amorphous ternary oxide containing gallium and zinc in a mole ratio of 1 to 2, Zn atom (bonded to 5 O; 2.94 Å from the defect) at an O vacancy holding two H (charge +2; as one H on metal and a hydroxyl; the missing O was bonded to 4 Zn; nearest metals Zn at 1.8 Å, Zn at 1.9 Å, Zn at 2.1 Å, Zn at 2.4 Å and Zn at 3.4 Å)
functional: r2SCAN meta-GGA
remark: not checked against measurements; a learned potential made the glass; without the cell's charged background, about 0.2 eV higher per unit of positive charge; with the core hole its sign may differ
initial-state ΔBE(Zn 1s) vs. the Zn mean in the defect-free film: -0.36 eV
initial-state contribution to the Zn 1s binding energy shift, referenced to the same atom with no defect present: 0.22 eV

an extra N atom in amorphous Al60Ti40, mean over cells, no tunneling
functional: PBEsol + harmonic transition-state theory on rescaled r2SCAN geometries and vibrations
remark: not checked against measurements; for H in metallic glasses such barriers are mostly above the measured ones; a learned potential made the glass; may be off by several orders of magnitude
log₁₀ D (D in m²/s) at 25 °C: -40.5
log₁₀ D (D in m²/s) at 100 °C: -33.7
log₁₀ D (D in m²/s) at 400 °C: -21.7

a-InGaZnO (In:Ga:Zn = 1:4:1), O atom (bonded to 3 Ga at 1.83 to 1.96 Å), non-defective cell, melt-quench realization 4
functional: HSE06 on r2SCAN geometries
remark: such values missed their lab check; a learned potential made the glass
¹⁷O quadrupole coupling C_Q (eQV_zz/h): 6.61 MHz

Si (Fd-3m) with Ti on 1.56% of the Si sites (7.7×10²⁰ cm⁻³), periodic array of neutral dopants, at the undoped r2SCAN lattice, no spin-orbit coupling
functional: LAK on r2SCAN geometries
remark: not checked against measurements
ΔE_C on doping, lowest sublevel of the split edge: -0.157 eV
fraction of conduction-band-edge spectral weight in the lowest of the split levels: 53 %
ΔE of the second-lowest split CBM level (doped minus undoped): 0.139 eV
spectral weight of the second-lowest sublevel of the split CBM: 20 %
dopant-induced energy shift of the third-lowest level arising from conduction-band-edge splitting: 0.312 eV
weight of the third-lowest level split from the CBM: 13 %

ferroelectric orthorhombic HfO2, carbon on the oxygen site neighboring titanium on the hafnium site (CO–TiHf), charge -1, spin 1/2, on the O site with 3 Hf at a mean 2.10 Å, about C1 symmetry, nucleus: C with 1 Ti at 1.89 Å and 2 Hf at 2.24 to 2.25 Å, part of the defect and with the most spin
functional: HSE06 hybrid DFT
remark: this charge is never the stable one; the electron may be partly the host's own
principal ¹³C hyperfine coupling constant of smallest magnitude: -14.5 MHz
middle principal component of the carbon-13 HFC tensor (ordered by magnitude): -16.8 MHz
¹³C hyperfine tensor eigenvalue with the largest absolute value: 142 MHz
core-polarization contribution to the ¹³C isotropic hyperfine coupling constant: -63.6 MHz

wurtzite InN [P63mc], Mo on In's site, charge +3, no free-carrier scattering, 1e20 defects/cm³, averaged over directions
functional: r2SCAN + T-matrix and Boltzmann transport
remark: this method missed its lab check on dopants that give free carriers; the defect's scattering is probably a little low; the change in the bonds probably reaches beyond the atoms calculated
LTC at room temperature with the defect modelled solely by changes in interatomic force constants: 52.7 W/(m K)

V2N [P-31m, no. 162], boron trapped by the nitrogen vacancy, the lowest of the inequivalent N sites, B coordinated by 6 V, vacancy formation included, B supplied by B2H6 releasing H2, removed N to the pure element
functional: r2SCAN+rVV10 on rescaled r2SCAN geometries
remark: not checked against measurements
solution energy without ZPE correction: 2.37 eV
impurity solution energy after r2SCAN zero-point correction: 2.06 eV

Ge-I, substitutional indium atom neighboring a lattice vacancy (InGe–VGe), at the measured lattice, charge 0, spin 1/2, about C2h symmetry, nucleus: Ge with 3 Ge at 2.45 to 2.49 Å and 1 In at 2.90 Å, 3.8 Å from the atom with the most spin, mean of 4 alike
functional: r2SCAN on HSE06 geometries
remark: probably depends on the cell's size; sensitive to the k-mesh
Voronoi atomic spin population ρ: 0.021 electrons

bare GaN(10-10), C atom (in C5HF6O2; bonded to 3 F and C; C-F 1.34 to 1.35 Å, C-C 1.56 Å) of reacted hexafluoroacetylacetone (enol) (split into C5HF6O2 (on Ga and N) and H (on N)), coverage 1.01 per nm²
functional: HSE06 ΔSCF on r2SCAN+rVV10 geometries
remark: not checked against measurements; other products may be lower
ΔBE(C 1s) vs. Hhfac(g) (C bonded to 3 F and C, heavy neighbors at 1.32, 1.34, 1.35, 1.54 Å): -2.34 eV

InGaZnO4 [P2/m], Co on Ga's site, Ga and Zn ordered in rows, charge -1, spin 3/2, about Cs symmetry
functional: PBEsol on HSE06 geometries
total cobalt spin population: 2.58 electrons
total gallium spin population: 0.01 electrons
total indium spin population: 0.00 electrons
total oxygen spin population: 0.39 electrons
total zinc spin population: 0.02 electrons

loss of one I atom from adsorbed SiI3OCH(CH3)2 to the Si/Ti-terminated Ti5Si3(0001) surface, leaving SiI2OCH(CH3)2* and I*
functional: harmonic transition-state theory on optB88-vdW//rev-vdW-DF2
remark: the same calculation in rev-vdW-DF2 missed its lab check on barriers; the program warned about an electronic state; an adsorbate has partly split; it probably has a faster way to split
log10(k_f/s⁻¹) at 200 °C: 11.7
log10(k_f/s⁻¹) at 300 °C: 11.8
log10(k_f/s⁻¹) at 400 °C: 11.9

amorphous ternary oxide containing indium and zinc in a mole ratio of 1 to 5, O atom (bonded to 2 In and 2 Zn; 2.47 Å from the defect) at an O vacancy holding two H (charge 0; as two H on metals; the missing O was bonded to 2 In and 2 Zn; nearest metals Zn at 1.9 Å, In at 2.2 Å, In at 2.5 Å, Zn at 2.7 Å and Zn at 3.6 Å)
functional: r2SCAN meta-GGA
remark: such values missed their lab check; a learned potential made the glass
¹⁷O quadrupole coupling C_Q (eQV_zz/h): 2.62 MHz
asymmetry parameter η of the electric field gradient tensor: 0.83

AlP [F-43m], in tension along [100], other stresses relaxed
functional: r2SCAN meta-GGA
volume strain ε_V in tension at ε = 30%: 17.2 %

monoclinic ZrO2(-111) with a hydroxylated surface: terminal OH 2.3 nm⁻², bridging OH 2.3 nm⁻², H2O 2.3 nm⁻², reaction O-H* + SiH(NMe2)3 → O-SiH(NMe2)2* + HNMe2 (first ligand exchange), 1.33 nm² supercell
functional: r2SCAN+rVV10
remark: this method missed its lab check on barriers
E_a (relative to the adsorbed state): 0.43 eV
apparent barrier referenced to separated reactants: -0.48 eV
E_b,rev referenced to the adsorbed products: 1.17 eV
overall activation energy, largest rise from any state to a later one, with desorption included: 0.53 eV

wurtzite AlN [P63mc, no. 186], yttrium on the aluminum site neighboring yttrium on the aluminum site (YAl–YAl), charge -1, spin 1/2, about Cs symmetry, nucleus: Al with 4 N at 1.79 to 1.92 Å, 3.28 Å from the atom with the most spin
functional: r2SCAN on HSE06 geometries
remark: the isotropic part lacks core polarization
isotropic hyperfine parameter a for ²⁷Al: 11.6 MHz
²⁷Al dipolar hyperfine coupling b (A_∥ = a_iso + 2b): 0.47 MHz

abstraction (PhEt)Ru(C4H6) + F → Ru(cyclo[C(CHCH3)CHCHCHCHCH])(CH2CHCHCH2) + HF in the gas phase, PhEt: ethylbenzene
functional: ωB97M-V//ωB97X-D3(BJ)
Eckart tunneling correction factor for the highest transition state at 100 °C: 1
Eckart tunneling correction factor for the highest transition state at 200 °C: 1
Eckart tunneling correction factor for the highest transition state at 300 °C: 1
Eckart tunneling correction factor for the highest transition state at 400 °C: 1